First-principles data

Sr₂Au₄AgGa₃ (C222), point defect Ag_Ga⁰ (4-fold site), relative to the pure elements, supercell of 30 atoms by DFT-PBEsol => formation enthalpy 0.4 eV
La₂AuGe (P4/mmm), point defect V_Ge⁰, relative to the pure elements, supercell of 32 atoms by MACE-MPA-0 (machine-learned potential) => formation enthalpy 1.0 eV
Tl₂CdGeSe₄ (I4̄2m), point defect V_Tl⁰, relative to the pure elements, supercell of 32 atoms by PET-OMAD-S (machine-learned potential) => formation enthalpy 0.9 eV
LaPd₆Cu₆ (C2/m), point defect V_Pd⁰ (site 1 of 3), relative to the pure elements, supercell of 26 atoms by DFT-r2SCAN => formation enthalpy 1.4 eV
Fe₇Ni (I4/mmm), point defect V_Ni⁰, 32-atom simulation cell, Fe-rich chemical potentials by DFT-r2SCAN => formation enthalpy 2.1 eV
Ag₁₄SnGe (Amm2), point defect V_Ag⁰ (site 5 of 7), relative to the pure elements, supercell of 32 atoms by r2SCAN-L (remark: doubtful: it includes the strain energy of another functional's geometry) => formation enthalpy 0.8 eV
BaHfAs₂ (P6₃/mmc), point defect Hfᵢ⁰, relative to the pure elements, supercell of 32 atoms by DFT-r2SCAN => formation enthalpy 2.0 eV
Ta₃W₂Fe (P4/mmm), point defect V_Fe⁰, relative to the pure elements, supercell of 24 atoms by MACE-MPA-0 (machine-learned potential) => formation enthalpy 2.4 eV
ScRhZn₄ (F4̄3m), point defect Sc_Rh⁰, relative to the pure elements, supercell of 24 atoms by DFT-PBEsol => formation enthalpy 1.8 eV
TiPtTe₄ (P3̄m1), point defect V_Te⁰ (next to 3 Pt), relative to the pure elements, supercell of 24 atoms by optB88-vdW (remark: doubtful: it includes the strain energy of another functional's geometry) => formation enthalpy 1.5 eV
Sc₃CoAu₂ (P4/mmm), point defect Sc_Co⁰, relative to the pure elements, supercell of 24 atoms by PET-OMat-S (machine-learned potential) => formation enthalpy 1.8 eV
D03 V₃Al, neutral vanadium on the aluminum site, 32-atom simulation cell, V-rich chemical potentials by DFT-r2SCAN => formation enthalpy -0.5 eV
tetragonal SrNbO₃, point defect V_O⁰ (6-fold site), relative to the pure elements, supercell of 40 atoms by SevenNet-l3i5 (machine-learned potential) => formation enthalpy 5.9 eV
MnCu₃Te₄ (P4̄3m), point defect Cu_Mn⁰, relative to the pure elements, supercell of 32 atoms by DFT-r2SCAN => formation enthalpy 1.3 eV
Hg₂ZnO₃ (Cmc2₁), point defect V_O⁰ (2-fold site), relative to the pure elements, supercell of 36 atoms by DFT-HSE06 (remark: doubtful: it includes the strain energy of another functional's geometry) => formation enthalpy 1.3 eV
CdPtRh₂O₆ (Cmmm), point defect Pt_Rh⁰, relative to the pure elements, supercell of 30 atoms by DFT-PBEsol => formation enthalpy 0.5 eV
Sn₂OF₂ (C2/m), point defect V_Sn⁰ (3-fold site), relative to the pure elements, supercell of 30 atoms by MACE-MPA-0 (machine-learned potential) (remark: doubtful: it includes the strain energy of another functional's geometry) => formation enthalpy 2.7 eV
ScOBr, point defect V_O⁰ in a sheet, relative to the pure elements, supercell of 24 atoms by DFT-PBEsol => formation enthalpy 6.5 eV
YSc₃In₂N₆ (C2), point defect V_Sc⁰ (site 2 of 3), relative to the pure elements, supercell of 36 atoms by mBEEF (remark: doubtful: it includes the strain energy of another functional's geometry) => formation enthalpy 9.1 eV
Sr₂ZrAlO₆ (Fm3̄m), point defect V_Zr⁰, relative to the pure elements, supercell of 40 atoms by DFT-PBEsol => formation enthalpy 16.7 eV
Ti₂Si₃C₅ (Imm2), point defect V_C⁰ (next to 1 Si and 3 Ti), relative to the pure elements, supercell of 50 atoms by r2SCAN+rVV10 (remark: doubtful: it includes the strain energy of another functional's geometry) => formation enthalpy 2.2 eV
In₄Ga₃As₇ (P1), point defect As_Ga⁰ (site 2 of 3), relative to the pure elements, supercell of 28 atoms by DFT (LDA) (remark: doubtful: it includes the strain energy of another functional's geometry) => formation enthalpy 1.8 eV
LaRhSb₂ (C2/m), point defect Sbᵢ⁰, relative to the pure elements, supercell of 32 atoms by TM (remark: doubtful: it includes the strain energy of another functional's geometry) => formation enthalpy 1.2 eV
In3Ga3N4As2 (Cm), neutral In vacancy (next to 1 As and 3 N), 36-atom cell, from the pure elements by DFT-PBEsol => formation enthalpy -0.1 eV
Ce₄Rh₁₂Si (Im3̄m), point defect V_Rh⁰ (9-fold site), relative to the pure elements, supercell of 34 atoms by DFT-HSE06 (remark: doubtful: it includes the strain energy of another functional's geometry) => formation enthalpy 1.1 eV
Cu₁₄ZnIn (P4/mmm), point defect V_Cu⁰ (site 5 of 5), relative to the pure elements, supercell of 32 atoms by r2SCAN+rVV10 => formation enthalpy 1.0 eV
SnBr₂ (P6₃/m), point defect Brᵢ⁰, 36-atom simulation cell, Sn-rich chemical potentials by DFT (LDA) (remark: doubtful: it includes the strain energy of another functional's geometry) => formation enthalpy 1.8 eV
HfPdSi (Pnma), neutral Hf vacancy, 24-atom cell, from the pure elements by PET-OMat-S (machine-learned potential) => formation enthalpy 3.3 eV
KSrBrI₂ (Cmcm), point defect Sr_I⁰, relative to the pure elements, supercell of 30 atoms by r2SCAN+rVV10 (remark: doubtful: it includes the strain energy of another functional's geometry) => formation enthalpy 5.4 eV
CsHPtF₆ (C2), point defect V_F⁰ (site 3 of 3), relative to the pure elements, supercell of 36 atoms by DFT-HSE06 (remark: doubtful: it includes the strain energy of another functional's geometry) => formation enthalpy 2.3 eV
La₂Co₂GeSi (P4mm), point defect Siᵢ⁰, relative to the pure elements, supercell of 24 atoms by SevenNet-0 (machine-learned potential) => formation enthalpy 0.4 eV
MgCu₆Al (P6̄m2), point defect V_Cu⁰ (site 2 of 2), relative to the pure elements, supercell of 24 atoms by WC (remark: doubtful: it includes the strain energy of another functional's geometry) => formation enthalpy 1.0 eV